At the PBE0-D3(BJ) level, gaseous GeMe shows an interatomic distance between the central germanium atom and the carbon atom of the ligand of 1.985 Å, an IAO partial charge of the central Ge atom of 0.25 e and an atoms-in-molecules (AIM) charge of the central Ge atom of 0.43 e. At the ωB97X-D3(BJ) level, gaseous GeMe3(SMe)⁺ (doublet, cation of: (methanethiolato)trimethylgermane) shows a Ge(center)–C(ligand) distance of 1.933 Å, an interatomic distance d(Ge-S) of 2.376 Å, a min ∠C-Ge-C of 116 °, a maximum C–Ge–C valence angle of 117 °, a smallest angle between Ge–C and Ge–S bonds at the same Ge atom of 101 ° and a maximum C–Ge–S valence angle of 103 °. According to ωB97X-D3(BJ), gaseous Ge(CH2Ph)Cl3⁺ (doublet, cation of: (benzyl)trichlorogermane) has a Ge(center)–C(ligand) distance of 2.011 Å, a center-to-ligand d$_{min}$(Ge–Cl) of 2.093 Å, a maximum Ge–Cl distance (central atom to ligand) of 2.106 Å, a smallest angle between Ge–C and Ge–Cl bonds at the same Ge atom of 107 °, a maximum C–Ge–Cl valence angle of 108 ° and a min ∠Cl-Ge-Cl of 110 °. According to ωB97X-D3(BJ), gaseous GeMe2I2⁻ (doublet, anion of: diiododimethylgermane) has a Ge(center)–C(ligand) distance of 1.979 Å, a Ge(center)–I(ligand) distance of 2.765 Å, a carbon–germanium–carbon angle of 105 °, a ∠C–Ge–I of 98 ° and an iodine–germanium–iodine angle of 153 °. According to ωB97X-D3(BJ), gaseous GeMeI (name: iodo(methyl)germanium) has an interatomic distance d(Ge-C) of 1.981 Å, an interatomic distance d(Ge-I) of 2.531 Å and a ∠C–Ge–I of 96 °. According to PBE0-D3(BJ), gaseous GeEt has an interatomic distance between the central germanium atom and the carbon atom of the ligand of 1.990 Å, an IAO partial charge of the central Ge atom of 0.23 e and an atoms-in-molecules (AIM) charge of the central Ge atom of 0.42 e. According to ωB97X-D3(BJ), gaseous GeMe3(StBu) (name: (tert-butanethiolato)trimethylgermane) has a Ge(center)–C(ligand) distance of 1.951 Å, an interatomic distance d(Ge-S) of 2.222 Å, a min ∠C-Ge-C of 109 °, a maximum C–Ge–C valence angle of 110 °, a smallest angle between Ge–C and Ge–S bonds at the same Ge atom of 102 ° and a maximum C–Ge–S valence angle of 114 °. At the ωB97X-D3(BJ) level, gaseous GeMeBr⁺ (doublet, cation of: bromo(methyl)germanium) shows an interatomic distance d(Ge-C) of 1.965 Å, an interatomic distance d(Ge-Br) of 2.209 Å and a ∠Br–Ge–C of 116 °. At the ωB97X-D3(BJ) level, gaseous GeMe2(NH2)⁺ (singlet, cation of: amidodimethylgermanium) shows a Ge(center)–C(ligand) distance of 1.909 Å, an interatomic distance d(Ge-N) of 1.746 Å, a carbon–germanium–carbon angle of 126 ° and a ∠C–Ge–N of 117 °. At the ωB97X-D3(BJ) level, gaseous GeMe3Br (name: bromotrimethylgermane) shows a Ge(center)–C(ligand) distance of 1.940 Å, an interatomic distance d(Ge-Br) of 2.327 Å, a ∠Br–Ge–C of 106 ° and a carbon–germanium–carbon angle of 113 °. At the ωB97X-D3(BJ) level, gaseous GeMe3(NCO)⁻ (doublet, anion of: (isocyanato)trimethylgermane) (remark: the ion is at best metastable) shows a Ge(center)–C(ligand) distance of 1.969 Å, an interatomic distance d(Ge-N) of 1.814 Å, a carbon–germanium–carbon angle of 107 °, a smallest angle between Ge–C and Ge–N bonds at the same Ge atom of 107 ° and a maximum C–Ge–N valence angle of 114 °. According to PBE0-D3(BJ), gaseous GeMe3(O2CH) has an interatomic distance between the central germanium atom and the carbon atom of the ligand of 1.933 Å, a shortest Ge–O bond distance between the central atom and a ligand of 1.858 Å, a longest Ge–O coordination distance at the Ge center of 2.957 Å, an IAO partial charge of the central Ge atom of 1.20 e and an atoms-in-molecules (AIM) charge of the central Ge atom of 1.79 e. According to ωB97X-D3(BJ), gaseous GeMeBr2⁻ (singlet, anion of: dibromo(methyl)germanium) has an interatomic distance d(Ge-C) of 2.010 Å, a Ge(center)–Br(ligand) distance of 2.481 Å, a bromine–germanium–bromine angle of 99 °, a smallest angle between Ge–Br and Ge–C bonds at the same Ge atom of 93 ° and a maximum Br–Ge–C valence angle of 94 °. At the ωB97X-D3(BJ) level, gaseous GeMe(OH)3⁺ (doublet, cation of: trihydroxy(methyl)germane) shows an interatomic distance d(Ge-C) of 2.255 Å, a Ge(center)–O(ligand) distance of 1.719 Å, a ∠C–Ge–O of 100 ° and an oxygen–germanium–oxygen angle of 117 °. At the ωB97X-D3(BJ) level, gaseous GeEt2Cl2 (name: dichlorodiethylgermane) shows a Ge(center)–C(ligand) distance of 1.935 Å, a Ge(center)–Cl(ligand) distance of 2.156 Å, a carbon–germanium–carbon angle of 118 °, a ∠C–Ge–Cl of 108 ° and a chlorine–germanium–chlorine angle of 106 °. At the ωB97X-D3(BJ) level, gaseous GeEtCl2⁻ (singlet, anion of: dichloro(ethyl)germanium) shows a Ge(center)–C(ligand) distance of 2.019 Å, a Ge(center)–Cl(ligand) distance of 2.324 Å, a ∠C–Ge–Cl of 95 ° and a chlorine–germanium–chlorine angle of 98 °. According to ωB97X-D3(BJ), gaseous GeMe3(OSiMe3)⁺ (doublet, cation of: trimethyl(trimethylsiloxy)germane) has a Ge(center)–C(ligand) distance of 1.933 Å, an interatomic distance d(Ge-O) of 1.863 Å, a min ∠C-Ge-C of 114 °, a maximum C–Ge–C valence angle of 115 °, a smallest angle between Ge–C and Ge–O bonds at the same Ge atom of 103 ° and a maximum C–Ge–O valence angle of 104 °. According to ωB97X-D3(BJ), gaseous GeMe(OMe) (name: methoxo(methyl)germanium) has a Ge(center)–C(ligand) distance of 1.980 Å, an interatomic distance d(Ge-O) of 1.789 Å and a ∠C–Ge–O of 94 °. According to PBE0-D3(BJ), gaseous GeMe3I has an interatomic distance between the central germanium atom and the carbon atom of the ligand of 1.941 Å, an interatomic distance between the central germanium atom and the iodine atom of the ligand of 2.548 Å, an IAO partial charge of the central Ge atom of 0.91 e and an atoms-in-molecules (AIM) charge of the central Ge atom of 1.51 e. According to PBE0-D3(BJ), gaseous GeMe3(NSi2H6) (NSi2H6: disilylamido) has an interatomic distance between the central germanium atom and the carbon atom of the ligand of 1.944 Å, an interatomic distance between the central germanium atom and the nitrogen atom of the ligand of 1.872 Å, an IAO partial charge of the central Ge atom of 1.12 e and an atoms-in-molecules (AIM) charge of the central Ge atom of 1.76 e. At the ωB97X-D3(BJ) level, gaseous GeMe3Et (name: ethyltrimethylgermane) shows a Ge(center)–C(ligand) distance of 1.959 Å, a min ∠C-Ge-C of 109 ° and a maximum C–Ge–C valence angle of 110 °. According to PBE0-D3(BJ), gaseous GeMeF3 has an interatomic distance between the central germanium atom and the carbon atom of the ligand of 1.904 Å, an interatomic distance between the central germanium atom and the fluorine atom of the ligand of 1.709 Å, an IAO partial charge of the central Ge atom of 1.80 e and an atoms-in-molecules (AIM) charge of the central Ge atom of 2.38 e. According to ωB97X-D3(BJ), gaseous GeEt2 (name: diethylgermanium) has a Ge(center)–C(ligand) distance of 1.989 Å and a carbon–germanium–carbon angle of 96 °. At the ωB97X-D3(BJ) level, gaseous GeMe(OMe)3 (name: trimethoxy(methyl)germane) shows a Ge(center)–C(ligand) distance of 1.919 Å, a center-to-ligand d$_{min}$(Ge–O) of 1.761 Å, a maximum Ge–O distance (central atom to ligand) of 1.776 Å, a smallest angle between Ge–C and Ge–O bonds at the same Ge atom of 108 °, a maximum C–Ge–O valence angle of 115 ° and a min ∠O-Ge-O of 104 °.